Computed values

We ran r2SCAN on LaYAl₆ [#187] and found that its nearest neighbours (Al–Al) is 2.71 Å, its nearest neighbours (Y–Al) is 3.15 Å and its nearest neighbours (La–Al) is 3.17 Å.

We ran r2SCAN on Cu₄Au₂Al [#65] and found that its interband ε2 (3 eV) is 8.8 and its interband ε2 (5 eV) is 5.5.